Computed values

Crystal	System	Theory	Remark	Result
clean (0001) surface of β-Si3N4	surface Si atom (bonded to 3 N, and to Cl of the adsorbate; 0.3 Å below the adsorbate-free surface's top heavy atom; Si-N 1.70 to 1.76 Å, Si-adsorbate Cl 2.08 Å) beside intact adsorbed TaCl5, surface concentration Γ = 0.67 nm⁻²	r²SCAN ΔSCF on r²SCAN+rVV10 geometries	its lab check passed, but had no case like this; the surface is metastable, as it has a lower form; partly dissociated, with a bond stretched by over 18%	core-level Si 2p3/2 binding energy (from the vacuum level of the adsorbate-free surface, calibrated to one measured line) 108.08 eV; core-level Si 2p3/2 binding-energy shift (relative to the substrate's own line) 1.27 eV; initial-state part of the Si 2p3/2 shift (relative to the substrate's own line) 1.39 eV; final-state (screening) part of the Si 2p3/2 shift (relative to the substrate's own line) -0.12 eV
siloxane-terminated α-quartz SiO2(0001) surface	surface Si atom (bonded to 3 O, and to N of the adsorbate; 0.1 Å below the adsorbate-free surface's top heavy atom) beside the adsorbed product of the step SiMe3(NMe2) → SiMe3* + NMe2*, surface concentration Γ = 0.70 nm⁻²	PBEsol ΔSCF on r²SCAN+rVV10 geometries	its lab check passed, but had no case like this; the product may have lower forms	core-level Si 2p3/2 binding energy (from the vacuum level of the adsorbate-free surface, calibrated to one measured line) 108.12 eV; core-level Si 2p3/2 binding-energy shift (relative to the substrate's own line) -0.62 eV